With RPBE//rev-vdW-DF2, we obtain for the elementary step *AlH2(CH3CH(CH3)O) → *AlH2 + *CH3CH(CH3)O on the Al termination of Al3Ti(110) (remark: this method puts whole depositions too far uphill) a reaction energy with each species adsorbed separately of 0.42 eV.
Calculations on AlMe2Cl adsorbed on bare cubic TaN(100), distorted (molecular adsorbate, areal density 0.65 nm⁻²) with RPA@PBEsol//r2SCAN+rVV10 (remark: not checked against measurements; the program warned about an electronic state; the thin slab distorts; counts from the monomer, though the vapour can be largely dimers; the surface is metastable, as it has a lower form) yield an E_ads (negative for stable adsorption) of -2.41 eV.